Calculated properties

Q: What does RPBE on r²SCAN geometries give for Zr on Ni's site in amorphous Ni55W45 (mean over sites) (remark: not checked against measurements; a learned potential made the glass; only 1 site gave a value; sites were chosen for an easy hop of the host's atom)?
A: The binding energy of the solute–V_Ni pair at neighbouring sites (positive = bound) is -0.60 eV.